Simulation summary

Crystal	Symmetry	Theory	Largest atomic moment [μB]	Magnetisation [T]	Lead of parallel spins over the best other order [meV per magnetic atom]
monoclinic NaFeGa4O8	P2/m	r²SCAN+U	3.91	0.00	-146